Formula & Case & Functional & Remark & Shortest Mo–O bond length [Å] & Largest bond length d(Mo–O) [Å] & Mo-Mo bond length (min) [Å] & Longest Mo–Mo bond length [Å] & Mo(surface)-N(adsorbate) bond distance [Å] \\
\hline
O(2×1)/Mo(110) with threefold-hollow adsorption at θ_O = 0.5 & surface Mo atom (bonded to 2 O and 10 Mo, and to N of the adsorbate; 1.0 Å below the adsorbate-free surface's top heavy atom) beside intact adsorbed NO, at a coverage of 0.89/nm² & r2SCAN+rVV10 & a bond of the surface opens & 2.02 & 2.04 & 2.64 & 3.24 & 2.06 \\